Simulation summary

Formula & Symmetry & Functional & Result \\
\hline
Be5CdS5Se & P3m1, #156 & HSEsol & calculated smallest direct gap 2.850 eV; hole mass (harmonic mean over directions) 0.638 m_e \\
OSr2Te & P4/nmm, #129 & CAM-B3LYP & calculated band gap 5.64 eV \\